DFT results

At the RPBE level, Ni3 Si8 V1 (Cmmm) shows a formation energy of -0.15 eV per atom.